| compound | symmetry | case | theory | remark | result |
|---|---|---|---|---|---|
| tetragonal RbAg2H2F | I4/mmm, tetragonal | - | DFT-HSE06 | - | average volume per atom 17.5 Å³ per atom |
| Sc3MgO | Pm-3m | on the lattice of Sc3ZnO | MS0 | - | density of states within about 0.2 eV of the Fermi energy 0.466 states/eV per atom |
| hexagonal TaSi | P-6m2, hexagonal | - | PET-OMAD-S (machine-learned potential) | - | average volume per atom 15.6 Å³ per atom |
| rhombohedral VRuF6 | R-3, rhombohedral | - | DFT-r2SCAN | - | ΔH_f -2.56 eV atom⁻¹ |
| InPO4 | C2221 | - | SevenNet-0+D3(BJ) (machine-learned potential) | without LO-TO splitting | ω_max(Γ) 1071 cm-1 |
| monoclinic K2Na2PbO4 | C2/m, monoclinic | - | DFT (LDA) | - | average volume per atom 16.3 Å³ per atom |
| tetragonal V2AgPd5 | I4/mmm, tetragonal | - | DFT-PBEsol | not the ground state | c13 157.1 GPa; c33 276.9 GPa; c44 112.4 GPa; largest local magnetic moment (spin contribution) 1.689 μ_B; ν_H 0.304; speed of sound (longitudinal, polycrystalline) 5.399 km s⁻¹ |
| trigonal IrPt2 | P-3m1, trigonal | - | DFT-r2SCAN | without LO-TO splitting | ω_max(Γ) 174 cm-1 |
| rhombohedral CsIrSe2 | R3m, rhombohedral | - | DFT-r2SCAN | - | average volume per atom 25.7 Å³ per atom |
| Ga4AlP4As | Imm2 | +0.8% biaxial strain in the (010) plane | MACE-MPA-0 (machine-learned potential) | - | average volume per atom 21.6 Å³ per atom |
| tetragonal K2Mg2PAs | P4mm, tetragonal | - | DFT-PBEsol | doubtful | harmonic mean of the directional hole effective masses 0.669 m_e |
| trigonal Ta2Zr4C3 | P3m1, trigonal | - | DFT-r2SCAN | - | average volume per atom 16.0 Å³ per atom |
| In7N3Sb4 | R3 | at 6 GPa | DFT (LDA) | - | density of states within about 0.4 eV of the Fermi energy 0.183 states/eV per atom |
| monoclinic Hg2Ge2N3As | C2, monoclinic | - | DFT-r2SCAN | - | average of the 4 shortest interatomic distances from the N site 2.189 Å |
| orthorhombic Ti2Al | Cmcm, orthorhombic | at the lattice parameters of V2Al | DFT-HSE06 | - | density of states within about 0.2 eV of the Fermi energy 0.542 states/eV per atom; electron spin polarization in an energy window around E_F -36.03 %; largest local magnetic moment (spin contribution) 1.059 μ_B |
| tetragonal RuNi3Si2 | P4mm, tetragonal | - | MACE-MPA-0 (machine-learned potential) | - | Hill shear modulus 53.41 GPa; polycrystalline Young's modulus (Hill) 146.8 GPa; c11 223.9 GPa; c12 208.6 GPa; c13 144.0 GPa; c33 316.6 GPa |
| rhombohedral Al5N2P2Sb | R3m, rhombohedral | [11-20] axis strained uniaxially by +1.5% | DFT-r2SCAN | - | average volume per atom 17.4 Å³ per atom |
| monoclinic K3PbSe3 | C2/m, monoclinic | - | PET-MAD-S 1.6 (machine-learned potential) | - | Hill shear modulus 7.57 GPa; polycrystalline Young's modulus (Hill) 19.55 GPa; ω_max(Γ) of the simulation cell 209.2 cm-1; ν_H 0.291; speed of sound (longitudinal, polycrystalline) 2.623 km s⁻¹; v_t (polycrystal) 1.425 km s⁻¹ |
| VRh2 | Cmcm | - | DFT-PBEsol | - | average volume per atom 13.3 Å³ per atom |
| tetragonal YCu5Te | P4/mmm, tetragonal | - | DFT (LDA) | - | average volume per atom 16.4 Å³ per atom |
| tetragonal ReAg8 | I4/mmm, tetragonal | - | DFT (LDA) | doubtful: it includes the strain energy of another functional's geometry | ΔH_f 0.45 eV atom⁻¹ |
| cubic Cs2RbAsF6 | Fm-3m, cubic | - | DFT-PBEsol | without LO-TO splitting | ω_max(Γ) 473 cm-1 |
| orthorhombic ScMoB2 | Amm2, orthorhombic | - | DFT (LDA) | - | ΔH_f -0.65 eV atom⁻¹ |
| monoclinic PbMg4Te3Se2 | C2/m, monoclinic | - | PET-OMAD-S (machine-learned potential) | - | Debye temperature Θ_D from the average sound velocity 266.0 K |